Within DFT-PBE, the (010) surface of SiO2 (Cc) (13.2 Å film) is found to have an electron affinity of 4.95 eV. Experimentally, SiO2 (amorphous) has an electron affinity of 0.9 eV (300 K, approximate).